Formula & Case & Theory & Density of electronic states g(E) within roughly 0.4 eV on either side of the Fermi level [states/eV per atom] & Spin polarization near E$_F$ [%] & Total spin magnetic moment of the cell [μ_B] & Maximum site-projected spin moment [μ_B] \\
\hline
full-Heusler Co$_2$MnSi & substitutional Ge impurity at the Co site (Ge$_\text{Co}$), 1 in 16 & HSE12s & 0.343 & -31.90 & 49.25 & 3.787 \\